DFT results

rev-vdW-DF2 gives a (100) slab of CoSb2-type rhodium diphosphide (film thickness 15.8 Å) (remark: doubtful: the gap is so narrow that the bands may be crossed or inverted) a calculated band gap of 0.08 eV. As measured, bulk RhP2 (P21/c) has an optical gap of 1.0 eV (300 K, direct, approximate).
DFT-PBEsol gives the (11-20) surface of HfTaVC2 (space group R3m) (9.3 Å film) a surface energy σ of 3.33 J m-2.